Calculated properties

## As$_{2}$Be$_{3}$GeTe$_{2}$ in P-4m2
r²SCAN results
shear modulus: 50 GPa
Young modulus: 120 GPa

## B$_{4}$HfOSc$_{2}$ in R-3m
r²SCAN results
shear modulus: 190 GPa
Young modulus: 439 GPa

## GaGeSe in R-3m
r²SCAN+D4 results
shear modulus: 23 GPa
Young modulus: 57 GPa

## Ge$_{3}$SiTe$_{6}$ in R3
r²SCAN+rVV10 results
shear modulus: 10 GPa
Young modulus: 26 GPa

## Ge$_{4}$I$_{4}$O$_{3}$Rb$_{8}$S$_{13}$Sb$_{4}$ in P1
r²SCAN+rVV10 results
shear modulus: 6 GPa
Young modulus: 17 GPa

## Sc2WC2N in P63/mmc
r²SCAN results
shear modulus: 135 GPa
Young modulus: 343 GPa

## magnesium wolframate (MgWO$_{4}$) in Cmmm
r²SCAN results
shear modulus: 85 GPa
Young modulus: 217 GPa

## InSbTe$_{3}$ in R3m
r²SCAN results
shear modulus: 9 GPa
Young modulus: 22 GPa

## BaHfKO$_{6}$W in F-43m
r²SCAN+rVV10 results
shear modulus: 116 GPa
Young modulus: 290 GPa

## I$_{3}$Li$_{2}$Rb in Imm2
r²SCAN+rVV10 results
shear modulus: 5 GPa
Young modulus: 13 GPa

## chalcopyrite CdSb$_{2}$Si
r²SCAN results
shear modulus: 26 GPa
Young modulus: 67 GPa

## CaLi$_{2}$O$_{4}$ in C2/m
r²SCAN+rVV10 results
shear modulus: 38 GPa
Young modulus: 101 GPa

## Bi$_{2}$NiO$_{6}$ in Pbcn
r²SCAN+U results
shear modulus: 56 GPa
Young modulus: 148 GPa

## H$_{2}$Ni$_{11}$Ti$_{3}$ in Cmmm
r²SCAN results
shear modulus: 101 GPa
Young modulus: 262 GPa

## Ba$_{2}$O$_{5}$Ti$_{2}$ in P4/mmm
r²SCAN results
shear modulus: 84 GPa
Young modulus: 208 GPa

## CsCuTeS3 in P213
r²SCAN+rVV10 results
shear modulus: 5 GPa
Young modulus: 13 GPa